Relaxed structures from a DFT study of a Ga vacancy near the interface of pseudomorphic Al0.5Ga0.5N on GaN(0001)

They can include metastable forms and reference structures, such as a clean host or a free molecule. Learned potentials proposed many of the starting structures, and made any amorphous part.

A periodic cell (Al40Ga119N160, charge +2, net moment 1 μB), relaxed in HSE06:
319
Lattice="12.7344 0 0 0 11.0283 0 0 0 25.6158" pbc="T T T"
N 3.191 1.798 0.603
N 6.333 1.794 0.607
N 9.544 1.817 0.667
N 12.733 1.818 0.733
N 1.591 4.561 0.675
N 4.77 4.569 0.714
N 7.951 4.567 0.665
N 11.144 4.574 0.718
N 3.181 7.318 0.736
N 6.358 7.322 0.684
N 9.55 7.331 0.725
N 12.733 7.325 0.683
N 1.585 10.082 0.743
N 4.762 10.08 0.654
N 7.959 10.086 0.723
N 11.139 10.087 0.682
Ga 1.598 0.9 1.346
Ga 4.768 0.885 1.317
Ga 7.946 0.904 1.317
Ga 11.126 0.893 1.347
Ga 3.179 3.635 1.326
Ga 6.369 3.634 1.315
Ga 9.542 3.652 1.335
Ga 7.952 6.403 1.341
Ga 6.362 9.162 1.336
Ga 12.731 3.659 1.363
Ga 1.581 6.401 1.355
Ga 4.78 6.408 1.365
Ga 11.142 6.413 1.358
Ga 3.184 9.161 1.363
Ga 9.552 9.171 1.359
Ga 12.716 9.159 1.357
N 1.596 0.905 3.291
N 4.769 0.9 3.267
N 7.948 0.909 3.272
N 11.136 0.901 3.296
N 3.179 3.648 3.276
N 6.365 3.648 3.269
N -0.001 3.661 3.304
N 9.546 3.659 3.287
N 1.587 6.411 3.301
N 4.774 6.411 3.306
N 7.953 6.413 3.292
N 11.142 6.417 3.304
N 3.184 9.171 3.303
N 6.359 9.172 3.286
N 9.548 9.175 3.304
N 12.729 9.171 3.303
Ga 3.185 1.819 3.938
Ga 6.361 1.819 3.928
Ga 9.542 1.823 3.93
Ga 12.731 1.821 3.936
Ga 1.593 4.574 3.941
Ga 4.775 4.568 3.926
Ga 7.953 4.574 3.928
Ga 11.137 4.578 3.939
Ga 3.181 7.331 3.942
Ga 6.366 7.336 3.938
Ga 9.545 7.335 3.937
Ga 12.731 7.333 3.947
Ga 1.589 10.093 3.937
Ga 4.774 10.094 3.936
Ga 7.952 10.098 3.925
Ga 11.138 10.094 3.945
N 0 1.828 5.89
N 3.184 1.828 5.888
N 6.362 1.828 5.882
N 9.546 1.828 5.885
N 1.594 4.583 5.893
N 4.774 4.581 5.882
N 7.953 4.583 5.883
N 11.141 4.585 5.892
N 0 7.342 5.898
N 3.182 7.343 5.894
N 6.365 7.344 5.89
N 9.548 7.342 5.89
N 1.591 10.101 5.891
N 4.773 10.103 5.888
N 7.955 10.103 5.882
N 11.141 10.1 5.896
Ga 1.591 0.91 6.53
Ga 4.774 0.911 6.529
Ga 7.955 0.911 6.524
Ga 11.14 0.912 6.526
Ga -0.001 3.666 6.529
Ga 3.185 3.666 6.53
Ga 6.364 3.665 6.526
Ga 9.547 3.667 6.522
Ga 1.591 6.423 6.531
Ga 4.774 6.421 6.525
Ga 7.957 6.423 6.523
Ga 11.139 6.424 6.529
Ga 0 9.183 6.53
Ga 3.182 9.183 6.529
Ga 6.365 9.183 6.524
Ga 9.546 9.182 6.524
N 1.593 0.919 8.49
N 4.774 0.919 8.487
N 7.956 0.919 8.483
N 11.144 0.92 8.484
N 0.002 3.674 8.49
N 3.184 3.673 8.488
N 6.364 3.674 8.487
N 9.55 3.676 8.479
N 1.592 6.43 8.488
N 4.774 6.429 8.485
N 7.958 6.432 8.479
N 11.142 6.433 8.486
N 0.002 9.191 8.487
N 3.183 9.191 8.49
N 6.365 9.191 8.482
N 9.549 9.19 8.482
Ga 0.001 1.836 9.122
Ga 3.185 1.838 9.123
Ga 6.365 1.837 9.121
Ga 9.551 1.839 9.111
Ga 1.595 4.594 9.121
Ga 4.773 4.594 9.122
Ga 7.96 4.596 9.111
Ga 11.14 4.594 9.115
Ga 0.001 7.353 9.115
Ga 3.183 7.352 9.117
Ga 6.368 7.353 9.111
Ga 9.548 7.352 9.115
Ga 1.591 10.111 9.124
Ga 4.777 10.112 9.119
Ga 7.957 10.109 9.114
Ga 11.142 10.11 9.113
N 0.004 1.841 11.09
N 3.187 1.847 11.089
N 6.363 1.843 11.088
N 9.554 1.847 11.071
N 1.6 4.603 11.086
N 4.771 4.602 11.091
N 7.963 4.606 11.071
N 11.141 4.601 11.077
N 0.004 7.361 11.076
N 3.183 7.361 11.08
N 6.37 7.363 11.071
N 9.549 7.359 11.078
N 1.591 10.12 11.092
N 4.778 10.123 11.083
N 7.958 10.115 11.076
N 11.145 10.117 11.073
Ga 1.599 0.93 11.72
Ga 4.772 0.928 11.726
Ga 7.965 0.926 11.697
Ga 11.139 0.924 11.707
Ga 0 3.687 11.698
Ga 3.184 3.68 11.727
Ga 6.374 3.688 11.696
Ga 9.549 3.684 11.707
Ga 1.592 6.444 11.71
Ga 4.78 6.448 11.701
Ga 7.957 6.442 11.71
Ga 11.143 6.443 11.698
Ga 3.187 9.199 11.701
Ga 6.369 9.198 11.709
Ga 9.552 9.199 11.7
Ga 12.73 9.197 11.71
N 4.743 0.923 13.719
N 7.996 0.949 13.656
N 11.114 0.916 13.681
N 1.635 0.955 13.704
N 0.031 3.711 13.66
N 3.159 3.668 13.723
N 6.406 3.715 13.656
N 9.523 3.675 13.68
N 1.566 6.437 13.687
N 7.929 6.437 13.684
N 4.81 6.477 13.665
N 11.173 6.466 13.659
N 3.218 9.223 13.664
N 6.34 9.192 13.682
N 9.581 9.225 13.661
N 12.704 9.188 13.686
Al 1.583 4.62 14.247
Al 3.19 1.854 14.305
Ga 6.389 1.863 14.256
Al 9.553 1.855 14.252
Ga 12.727 1.86 14.26
Ga 4.797 4.627 14.256
Al 7.967 4.618 14.255
Ga 11.142 4.614 14.267
Ga 3.189 7.374 14.277
Al 6.374 7.378 14.264
Ga 9.554 7.372 14.27
Al 12.731 7.367 14.254
Ga 1.596 10.111 14.268
Al 4.78 10.116 14.255
Ga 7.962 10.126 14.275
Al 11.139 10.124 14.255
N 9.526 1.845 16.153
N 0.018 1.878 16.229
N 6.426 1.889 16.218
N 1.547 4.617 16.153
N 7.937 4.608 16.155
N 11.174 4.631 16.233
N 4.827 4.66 16.224
N 6.344 7.375 16.172
N 9.582 7.392 16.235
N 12.698 7.351 16.159
N 1.622 10.124 16.242
N 4.751 10.1 16.16
N 7.983 10.147 16.244
N 11.108 10.111 16.159
N 3.163 1.845 16.31
N 3.217 7.402 16.252
Al 1.534 0.902 16.747
Ga 3.185 3.795 16.727
Ga 4.873 0.896 16.756
Al 7.985 0.946 16.797
Ga 11.123 0.932 16.793
Al 6.393 3.711 16.789
Ga 9.544 3.695 16.794
Al 12.733 3.702 16.787
Ga 1.579 6.471 16.794
Al 4.796 6.483 16.796
Ga 7.956 6.456 16.801
Al 11.142 6.453 16.789
Al 3.203 9.222 16.819
Ga 6.362 9.214 16.832
Al 9.552 9.213 16.794
Ga 12.71 9.194 16.79
N 1.617 0.942 18.68
N 4.779 0.95 18.749
N 8.009 0.963 18.68
Al 3.204 1.874 18.666
N 0.046 3.712 18.692
N 3.165 3.713 18.739
N 6.41 3.741 18.674
N 4.817 6.498 18.697
N 11.175 6.468 18.689
N 9.582 9.233 18.692
N 3.243 9.266 18.745
N 11.126 0.921 18.759
N 9.522 3.685 18.759
N 1.569 6.442 18.765
N 7.92 6.463 18.766
N 6.297 9.247 18.827
N 12.701 9.185 18.759
Ga 0.009 1.863 19.31
Al 9.551 1.86 19.323
Al 1.589 4.617 19.301
Ga 4.819 4.641 19.294
Al 7.96 4.633 19.327
Ga 11.149 4.617 19.322
Ga 3.202 7.387 19.325
Al 6.364 7.409 19.341
Ga 9.56 7.383 19.327
Al 12.722 7.359 19.313
Ga 1.589 10.113 19.313
Al 11.132 10.124 19.319
Ga 7.973 10.157 19.334
Ga 6.416 1.898 19.4
Al 4.755 10.226 19.413
N 9.58 1.835 21.213
N 1.578 4.572 21.207
N 7.949 4.654 21.218
N 12.691 7.315 21.211
N 6.328 7.428 21.237
N 11.112 10.097 21.218
N 0.095 1.847 21.28
N 6.575 1.972 21.258
N 11.199 4.606 21.286
N 4.843 4.674 21.264
N 3.221 7.391 21.296
N 9.597 7.392 21.29
N 1.587 10.076 21.283
N 8.005 10.155 21.294
N 4.665 10.294 21.466
Al 7.979 0.969 21.826
Al 6.424 3.68 21.83
Ga 9.538 3.684 21.844
Ga 11.12 0.91 21.864
Al 0.013 3.671 21.868
Ga 3.223 4.035 21.949
Al 11.136 6.422 21.861
Ga 1.563 6.468 21.863
Al 4.819 6.51 21.869
Ga 7.96 6.475 21.863
Ga 12.666 9.136 21.867
Al 3.127 9.174 21.922
Al 9.555 9.205 21.864
Ga 6.396 9.271 21.923
Al 1.382 0.723 21.973
N 4.246 0.483 22.151
N 4.61 0.673 23.515
N 8.014 0.908 23.732
N 6.398 3.684 23.733
N 1.589 0.895 23.77
N 11.114 0.879 23.815
N 3.157 3.61 23.779
N 9.517 3.64 23.805
N 0.033 3.669 23.753
N 1.55 6.37 23.811
N 4.808 6.428 23.757
N 7.928 6.4 23.818
N 11.175 6.434 23.753
N 3.176 9.135 23.788
N 6.349 9.133 23.848
N 12.69 9.14 23.819
N 9.588 9.195 23.757
Ga 6.398 1.812 24.244
Al 3.156 1.775 24.331
Al 9.547 1.824 24.391
Ga 12.704 1.835 24.422
Al 1.559 4.562 24.416
Ga 4.82 4.58 24.408
Al 7.964 4.577 24.388
Ga 11.136 4.583 24.39
Ga 3.176 7.292 24.419
Al 6.378 7.316 24.414
Ga 9.556 7.342 24.396
Al 12.718 7.317 24.411
Ga 1.577 10.045 24.441
Al 4.758 9.976 24.397
Ga 7.979 10.097 24.402
Al 11.131 10.086 24.41

A periodic cell (Al40Ga119N160, charge +1), relaxed in HSE06:
319
Lattice="12.7344 0 0 0 11.0283 0 0 0 25.6158" pbc="T T T"
N 0 1.839 0.73
N 3.175 1.84 0.691
N 6.373 1.842 0.729
N 9.549 1.837 0.685
N 1.588 4.594 0.685
N 4.776 4.598 0.734
N 7.958 4.595 0.685
N 11.144 4.596 0.727
N 6.365 7.35 0.685
N 3.184 7.351 0.731
N 9.552 7.354 0.729
N 12.731 7.351 0.684
N 1.591 10.11 0.736
N 4.772 10.1 0.693
N 7.961 10.11 0.735
N 11.139 10.108 0.685
Ga 4.77 0.916 1.343
Ga 11.136 0.915 1.347
Ga 9.547 3.674 1.345
Ga 1.582 6.43 1.347
Ga 7.956 6.431 1.346
Ga 12.724 9.185 1.348
Ga 1.589 0.919 1.365
Ga 7.968 0.921 1.362
Ga 0.002 3.68 1.359
Ga 3.176 3.681 1.352
Ga 6.373 3.684 1.361
Ga 4.78 6.438 1.363
Ga 11.146 6.435 1.357
Ga 3.181 9.188 1.366
Ga 6.367 9.182 1.353
Ga 9.558 9.191 1.361
N 1.592 0.92 3.311
N 4.772 0.918 3.297
N 7.959 0.92 3.309
N 11.139 0.918 3.301
N 0.001 3.677 3.308
N 3.18 3.676 3.303
N 6.368 3.677 3.309
N 9.548 3.675 3.3
N 1.588 6.432 3.301
N 4.776 6.435 3.31
N 7.956 6.432 3.3
N 11.143 6.434 3.307
N 3.184 9.191 3.312
N 6.364 9.189 3.303
N 9.552 9.191 3.309
N 12.731 9.189 3.302
Ga 3.184 1.838 3.945
Ga 6.365 1.838 3.941
Ga 9.551 1.839 3.945
Ga 12.731 1.838 3.942
Ga 1.59 4.596 3.946
Ga 4.774 4.595 3.943
Ga 7.96 4.596 3.945
Ga 11.14 4.595 3.941
Ga -0.001 7.352 3.945
Ga 3.181 7.35 3.944
Ga 6.368 7.352 3.947
Ga 9.549 7.351 3.941
Ga 1.588 10.108 3.943
Ga 4.775 10.11 3.945
Ga 7.958 10.109 3.942
Ga 11.142 10.11 3.946
N 3.183 1.838 5.897
N 6.365 1.838 5.895
N 9.55 1.838 5.897
N 12.733 1.838 5.896
N 1.591 4.595 5.898
N 4.774 4.595 5.896
N 7.958 4.595 5.897
N 11.141 4.595 5.895
N -0.001 7.352 5.898
N 3.182 7.352 5.897
N 6.366 7.352 5.899
N 9.549 7.352 5.896
N 1.59 10.109 5.897
N 4.774 10.11 5.897
N 7.957 10.109 5.896
N 11.142 10.11 5.898
Ga 1.59 0.919 6.532
Ga 4.774 0.919 6.533
Ga 7.957 0.919 6.532
Ga 11.141 0.919 6.533
Ga 3.183 3.676 6.532
Ga 6.366 3.676 6.532
Ga 9.55 3.676 6.532
Ga 12.732 3.676 6.532
Ga 1.59 6.433 6.533
Ga 4.774 6.433 6.533
Ga 7.958 6.433 6.533
Ga 11.141 6.433 6.532
Ga -0.001 9.19 6.533
Ga 3.182 9.19 6.533
Ga 6.366 9.191 6.533
Ga 9.549 9.19 6.532
N 1.59 0.919 8.49
N 4.774 0.919 8.488
N 7.957 0.919 8.489
N 11.141 0.919 8.487
N 3.182 3.676 8.487
N 6.365 3.676 8.489
N 9.549 3.676 8.487
N 12.733 3.676 8.489
N 1.59 6.433 8.487
N 4.774 6.433 8.49
N 7.958 6.433 8.487
N 11.141 6.433 8.489
N -0.001 9.191 8.487
N 3.182 9.191 8.49
N 6.366 9.191 8.487
N 9.549 9.19 8.489
Ga 3.183 1.839 9.12
Ga 6.364 1.838 9.122
Ga 9.55 1.839 9.119
Ga 12.732 1.838 9.122
Ga 1.591 4.596 9.119
Ga 4.773 4.594 9.122
Ga 7.959 4.596 9.119
Ga 11.14 4.595 9.121
Ga -0.001 7.353 9.119
Ga 3.181 7.352 9.122
Ga 6.367 7.353 9.119
Ga 9.548 7.352 9.121
Ga 1.589 10.109 9.122
Ga 4.775 10.11 9.12
Ga 7.956 10.109 9.122
Ga 11.142 10.11 9.119
N 3.185 1.84 11.077
N 6.363 1.837 11.083
N 9.551 1.84 11.076
N 12.731 1.837 11.082
N 1.593 4.596 11.076
N 4.771 4.594 11.082
N 7.96 4.597 11.076
N 11.138 4.594 11.081
N 0 7.353 11.075
N 3.179 7.352 11.082
N 6.368 7.354 11.076
N 9.547 7.351 11.081
N 1.588 10.108 11.083
N 4.776 10.111 11.077
N 7.955 10.108 11.082
N 11.143 10.111 11.075
Ga 1.592 0.921 11.705
Ga 4.771 0.918 11.716
Ga 7.96 0.921 11.704
Ga 11.139 0.918 11.714
Ga 0 3.678 11.703
Ga 3.179 3.675 11.716
Ga 6.368 3.678 11.704
Ga 9.547 3.675 11.715
Ga 1.587 6.432 11.714
Ga 4.776 6.435 11.703
Ga 7.956 6.432 11.714
Ga 11.143 6.434 11.704
Ga 3.184 9.192 11.705
Ga 6.363 9.189 11.715
Ga 9.552 9.191 11.703
Ga 12.73 9.189 11.714
N 1.621 0.938 13.663
N 4.744 0.903 13.688
N 7.988 0.938 13.662
N 11.111 0.902 13.683
N 0.028 3.695 13.659
N 3.152 3.659 13.686
N 6.397 3.694 13.662
N 9.52 3.66 13.684
N 1.56 6.417 13.683
N 7.928 6.417 13.684
N 4.805 6.452 13.659
N 11.172 6.451 13.661
N 3.213 9.209 13.663
N 6.335 9.174 13.686
N 9.581 9.208 13.659
N 12.702 9.172 13.683
Ga -0.001 1.841 14.27
Al 3.181 1.839 14.26
Ga 6.369 1.841 14.272
Al 9.55 1.839 14.259
Al 1.587 4.596 14.258
Ga 4.777 4.599 14.269
Al 7.959 4.596 14.259
Ga 11.144 4.598 14.273
Ga 3.184 7.352 14.27
Al 6.366 7.351 14.258
Ga 9.553 7.354 14.273
Al 12.731 7.352 14.26
Ga 1.59 10.11 14.268
Al 4.773 10.109 14.26
Ga 7.963 10.111 14.269
Al 11.14 10.109 14.259
N 3.151 1.821 16.166
N 9.52 1.822 16.158
N 0.025 1.857 16.232
N 6.395 1.856 16.24
N 1.555 4.579 16.157
N 4.804 4.617 16.23
N 7.929 4.579 16.158
N 11.17 4.612 16.236
N 6.335 7.333 16.157
N 12.7 7.334 16.16
N 3.21 7.367 16.232
N 9.579 7.37 16.235
N 1.616 10.125 16.229
N 4.742 10.092 16.166
N 7.99 10.126 16.23
N 11.11 10.091 16.159
Al 1.588 0.919 16.78
Ga 4.767 0.916 16.786
Al 7.97 0.92 16.784
Ga 11.133 0.914 16.794
Al 0.003 3.68 16.792
Ga 3.173 3.682 16.784
Al 6.373 3.688 16.784
Ga 9.542 3.672 16.796
Ga 1.579 6.429 16.795
Al 4.779 6.44 16.791
Ga 7.952 6.429 16.795
Al 11.146 6.436 16.793
Al 3.18 9.19 16.781
Ga 6.366 9.182 16.784
Al 9.557 9.193 16.792
Ga 12.722 9.184 16.796
N 1.619 0.933 18.677
N 7.997 0.935 18.682
N 0.034 3.694 18.692
N 3.154 3.668 18.747
N 6.399 3.706 18.682
N 4.808 6.46 18.693
N 11.175 6.452 18.692
N 3.208 9.209 18.678
N 6.342 9.173 18.748
N 9.585 9.21 18.691
N 4.745 0.904 18.786
N 11.11 0.9 18.759
N 9.518 3.658 18.762
N 1.557 6.416 18.76
N 7.928 6.418 18.759
N 12.701 9.171 18.761
Ga 0.004 1.842 19.319
Al 3.169 1.842 19.266
Ga 6.38 1.848 19.282
Al 9.548 1.836 19.32
Al 1.584 4.594 19.32
Ga 4.783 4.606 19.317
Al 7.956 4.597 19.32
Ga 11.15 4.6 19.326
Al 12.726 7.348 19.323
Ga 3.185 7.357 19.32
Al 6.364 7.352 19.321
Ga 9.56 7.357 19.323
Ga 1.595 10.113 19.319
Al 4.769 10.099 19.268
Ga 7.971 10.114 19.317
Al 11.137 10.106 19.323
N 2.933 1.941 21.148
N 9.532 1.821 21.219
N 6.633 1.996 21.214
N 1.552 4.579 21.22
N 7.938 4.593 21.219
N 6.339 7.331 21.222
N 12.695 7.331 21.221
N 4.736 9.843 21.152
N 11.107 10.09 21.221
N 0.019 1.855 21.288
N 4.806 4.627 21.291
N 11.175 4.612 21.292
N 3.201 7.359 21.29
N 9.587 7.372 21.29
N 1.612 10.122 21.293
N 7.998 10.123 21.291
Al 1.539 0.889 21.889
Al 8.029 0.892 21.885
Ga 11.135 0.908 21.864
Al 0.002 3.678 21.863
Ga 3.18 3.725 21.884
Ga 9.548 3.674 21.862
Al 6.38 3.758 21.884
Ga 1.566 6.425 21.863
Ga 7.965 6.439 21.864
Al 11.147 6.433 21.863
Al 4.778 6.452 21.864
Al 3.127 9.159 21.89
Ga 6.407 9.169 21.886
Al 9.567 9.187 21.864
Ga 12.709 9.175 21.864
N 1.619 0.934 23.766
N 8.003 0.933 23.765
N 11.108 0.897 23.822
N 0.035 3.695 23.759
N 3.148 3.667 23.826
N 6.402 3.71 23.765
N 9.517 3.655 23.821
N 1.553 6.414 23.821
N 7.929 6.415 23.821
N 4.81 6.456 23.76
N 11.177 6.453 23.759
N 3.209 9.206 23.768
N 6.341 9.165 23.828
N 9.586 9.211 23.76
N 12.699 9.17 23.823
N 4.745 0.9 24.044
Al 9.557 1.84 24.409
Ga 12.727 1.846 24.402
Al 3.129 1.866 24.418
Ga 6.417 1.867 24.396
Al 1.577 4.6 24.407
Ga 4.78 4.606 24.41
Al 7.966 4.601 24.408
Ga 11.148 4.6 24.394
Ga 3.183 7.343 24.402
Al 6.368 7.34 24.408
Ga 9.56 7.356 24.397
Al 12.726 7.35 24.405
Al 4.771 10.048 24.42
Ga 1.588 10.108 24.412
Ga 7.972 10.107 24.411
Al 11.138 10.106 24.406

A periodic cell (Al40Ga119N160, charge +1, net moment 4 μB), relaxed in HSE06:
319
Lattice="12.7344 0 0 0 11.0283 0 0 0 25.6158" pbc="T T T"
N -0.001 1.84 0.73
N 3.173 1.842 0.694
N 6.372 1.843 0.729
N 9.549 1.838 0.685
N 1.587 4.596 0.685
N 4.776 4.598 0.734
N 7.957 4.596 0.684
N 11.144 4.597 0.726
N 3.183 7.353 0.731
N 6.365 7.351 0.685
N 9.552 7.355 0.728
N 12.731 7.352 0.684
N 1.591 10.111 0.736
N 4.772 10.1 0.694
N 7.961 10.111 0.735
N 11.139 10.109 0.685
Ga 4.769 0.917 1.344
Ga 11.136 0.916 1.347
Ga 9.546 3.675 1.345
Ga 1.582 6.431 1.347
Ga 7.956 6.431 1.346
Ga 12.724 9.186 1.348
Ga 1.588 0.92 1.366
Ga 7.968 0.922 1.362
Ga 0.002 3.681 1.359
Ga 3.175 3.682 1.353
Ga 6.373 3.686 1.362
Ga 4.78 6.439 1.363
Ga 11.146 6.436 1.357
Ga 3.181 9.189 1.366
Ga 6.367 9.183 1.353
Ga 9.558 9.192 1.361
N 1.591 0.921 3.312
N 4.772 0.919 3.297
N 7.959 0.921 3.309
N 11.139 0.919 3.301
N 0 3.678 3.308
N 3.18 3.677 3.304
N 6.368 3.678 3.309
N 9.548 3.676 3.3
N 1.588 6.433 3.301
N 4.776 6.436 3.31
N 7.956 6.433 3.3
N 11.143 6.435 3.307
N 3.183 9.191 3.312
N 6.364 9.189 3.304
N 9.552 9.192 3.309
N 12.73 9.19 3.301
Ga 3.183 1.839 3.945
Ga 6.365 1.838 3.941
Ga 9.551 1.84 3.945
Ga 12.731 1.839 3.943
Ga 1.59 4.597 3.946
Ga 4.774 4.596 3.943
Ga 7.96 4.597 3.944
Ga 11.14 4.596 3.941
Ga -0.001 7.353 3.945
Ga 3.181 7.351 3.944
Ga 6.368 7.352 3.947
Ga 9.549 7.352 3.941
Ga 1.588 10.109 3.944
Ga 4.775 10.111 3.945
Ga 7.958 10.11 3.942
Ga 11.142 10.111 3.945
N 3.183 1.839 5.897
N 6.365 1.839 5.895
N 9.55 1.839 5.897
N 12.733 1.839 5.897
N 1.591 4.596 5.898
N 4.774 4.596 5.897
N 7.958 4.596 5.897
N 11.141 4.596 5.895
N -0.001 7.353 5.897
N 3.182 7.353 5.897
N 6.366 7.353 5.899
N 9.549 7.353 5.896
N 1.59 10.11 5.897
N 4.774 10.111 5.897
N 7.957 10.11 5.896
N 11.142 10.11 5.898
Ga 1.59 0.92 6.532
Ga 4.774 0.92 6.533
Ga 7.957 0.92 6.532
Ga 11.141 0.92 6.532
Ga 3.182 3.677 6.532
Ga 6.366 3.676 6.532
Ga 9.55 3.677 6.532
Ga 12.732 3.677 6.532
Ga 1.59 6.434 6.533
Ga 4.774 6.434 6.533
Ga 7.958 6.434 6.532
Ga 11.141 6.434 6.531
Ga 3.182 9.191 6.533
Ga 6.366 9.192 6.532
Ga 9.549 9.191 6.532
Ga 12.733 9.191 6.533
N 1.59 0.92 8.49
N 4.774 0.92 8.488
N 7.957 0.92 8.489
N 11.141 0.92 8.487
N 3.182 3.677 8.487
N 6.365 3.676 8.489
N 9.549 3.677 8.487
N 12.732 3.677 8.489
N 1.59 6.434 8.487
N 4.774 6.434 8.49
N 7.957 6.434 8.487
N 11.141 6.434 8.488
N -0.001 9.191 8.487
N 3.182 9.191 8.49
N 6.366 9.191 8.487
N 9.549 9.191 8.489
Ga 3.183 1.839 9.12
Ga 6.364 1.838 9.122
Ga 9.55 1.84 9.119
Ga 12.732 1.838 9.122
Ga 1.591 4.596 9.119
Ga 4.773 4.595 9.122
Ga 7.959 4.596 9.119
Ga 11.14 4.595 9.121
Ga -0.001 7.353 9.119
Ga 3.181 7.353 9.122
Ga 6.367 7.354 9.119
Ga 9.548 7.352 9.121
Ga 1.589 10.11 9.122
Ga 4.775 10.111 9.12
Ga 7.956 10.11 9.122
Ga 11.142 10.111 9.118
N 3.185 1.84 11.077
N 6.363 1.837 11.083
N 9.551 1.84 11.076
N 12.731 1.837 11.081
N 1.593 4.597 11.076
N 4.771 4.594 11.082
N 7.96 4.597 11.076
N 11.138 4.595 11.08
N 0 7.354 11.075
N 3.179 7.352 11.081
N 6.368 7.355 11.076
N 9.547 7.351 11.081
N 1.588 10.109 11.082
N 4.776 10.112 11.077
N 7.955 10.109 11.082
N 11.143 10.111 11.075
Ga 1.592 0.921 11.704
Ga 4.771 0.918 11.716
Ga 7.96 0.921 11.704
Ga 11.139 0.918 11.714
Ga 0 3.678 11.703
Ga 3.179 3.676 11.715
Ga 6.368 3.678 11.704
Ga 9.547 3.676 11.714
Ga 1.587 6.433 11.714
Ga 4.776 6.435 11.702
Ga 7.956 6.433 11.714
Ga 11.143 6.435 11.704
Ga 3.184 9.192 11.704
Ga 6.363 9.19 11.715
Ga 9.552 9.191 11.703
Ga 12.73 9.189 11.714
N 1.621 0.939 13.662
N 4.744 0.903 13.688
N 7.988 0.939 13.662
N 11.111 0.902 13.683
N 0.028 3.695 13.659
N 3.152 3.659 13.686
N 6.397 3.695 13.662
N 9.52 3.66 13.683
N 1.56 6.417 13.683
N 7.928 6.417 13.683
N 4.805 6.452 13.658
N 11.172 6.451 13.66
N 3.214 9.209 13.662
N 6.335 9.174 13.686
N 9.581 9.208 13.659
N 12.702 9.173 13.682
Ga -0.001 1.842 14.27
Al 3.181 1.839 14.26
Ga 6.369 1.841 14.272
Al 9.55 1.84 14.258
Al 1.587 4.596 14.258
Ga 4.777 4.6 14.268
Al 7.959 4.596 14.259
Ga 11.144 4.598 14.273
Ga 3.184 7.352 14.27
Al 6.366 7.351 14.257
Ga 9.553 7.354 14.272
Al 12.731 7.352 14.26
Ga 1.59 10.11 14.268
Al 4.773 10.109 14.26
Ga 7.963 10.111 14.268
Al 11.14 10.109 14.259
N 3.151 1.821 16.166
N 9.52 1.822 16.157
N 0.025 1.857 16.231
N 6.395 1.856 16.241
N 1.555 4.579 16.157
N 4.804 4.617 16.23
N 7.929 4.579 16.157
N 11.17 4.612 16.235
N 6.335 7.332 16.156
N 12.7 7.334 16.159
N 3.21 7.367 16.231
N 9.58 7.37 16.234
N 1.616 10.125 16.228
N 4.743 10.093 16.166
N 7.991 10.126 16.229
N 11.11 10.091 16.159
Al 1.588 0.919 16.78
Ga 4.767 0.916 16.786
Al 7.97 0.92 16.784
Ga 11.133 0.914 16.794
Al 0.003 3.68 16.792
Ga 3.173 3.683 16.783
Al 6.373 3.688 16.784
Ga 9.543 3.672 16.796
Ga 1.579 6.429 16.794
Al 4.78 6.44 16.791
Ga 7.952 6.43 16.794
Al 11.147 6.436 16.793
Al 3.179 9.19 16.78
Ga 6.367 9.181 16.783
Al 9.558 9.193 16.791
Ga 12.722 9.184 16.795
N 1.618 0.933 18.676
N 7.998 0.935 18.68
N 0.034 3.694 18.692
N 3.154 3.669 18.746
N 6.399 3.707 18.681
N 4.808 6.46 18.693
N 11.176 6.452 18.692
N 3.207 9.208 18.677
N 6.344 9.172 18.746
N 9.586 9.21 18.691
N 4.745 0.903 18.789
N 11.111 0.9 18.758
N 9.518 3.658 18.762
N 1.557 6.416 18.759
N 7.928 6.418 18.759
N 12.701 9.172 18.761
Ga 0.004 1.842 19.319
Al 3.168 1.843 19.266
Ga 6.381 1.849 19.281
Al 9.549 1.836 19.32
Al 1.584 4.594 19.32
Ga 4.784 4.606 19.317
Al 7.957 4.597 19.32
Ga 11.151 4.6 19.326
Al 12.726 7.349 19.323
Ga 3.185 7.357 19.32
Al 6.365 7.351 19.32
Ga 9.561 7.357 19.323
Ga 1.595 10.113 19.318
Al 4.77 10.096 19.266
Ga 7.971 10.114 19.316
Al 11.137 10.107 19.323
N 2.928 1.946 21.146
N 4.737 9.834 21.146
N 9.534 1.822 21.218
N 6.64 1.999 21.211
N 1.551 4.58 21.22
N 7.939 4.594 21.219
N 6.34 7.329 21.221
N 12.695 7.332 21.221
N 11.108 10.09 21.221
N 0.018 1.855 21.289
N 4.806 4.626 21.291
N 11.175 4.613 21.292
N 3.201 7.359 21.29
N 9.588 7.373 21.29
N 1.613 10.124 21.293
N 7.999 10.124 21.29
Al 1.538 0.891 21.889
Al 8.031 0.893 21.884
Ga 11.135 0.908 21.864
Al 0.002 3.678 21.863
Ga 3.179 3.726 21.885
Ga 9.548 3.674 21.862
Al 6.381 3.758 21.884
Ga 1.565 6.426 21.863
Ga 7.966 6.439 21.864
Al 11.148 6.434 21.863
Al 4.778 6.452 21.864
Al 3.128 9.159 21.889
Ga 6.407 9.168 21.885
Al 9.568 9.187 21.864
Ga 12.71 9.176 21.864
N 1.619 0.935 23.767
N 8.002 0.934 23.764
N 11.108 0.898 23.822
N 0.035 3.696 23.759
N 3.147 3.668 23.827
N 6.402 3.711 23.764
N 9.516 3.656 23.821
N 1.553 6.416 23.821
N 7.929 6.416 23.821
N 4.81 6.457 23.76
N 11.177 6.454 23.758
N 3.209 9.208 23.767
N 6.34 9.167 23.827
N 9.586 9.212 23.759
N 12.699 9.172 23.822
N 4.742 0.902 24.052
Al 9.556 1.84 24.408
Ga 12.727 1.847 24.402
Al 3.128 1.867 24.422
Ga 6.416 1.868 24.396
Al 1.577 4.601 24.408
Ga 4.779 4.607 24.41
Al 7.966 4.601 24.408
Ga 11.147 4.601 24.394
Ga 3.183 7.344 24.402
Al 6.368 7.341 24.408
Ga 9.56 7.357 24.397
Al 12.726 7.351 24.405
Al 4.771 10.05 24.423
Ga 1.589 10.109 24.412
Ga 7.972 10.108 24.41
Al 11.138 10.107 24.406
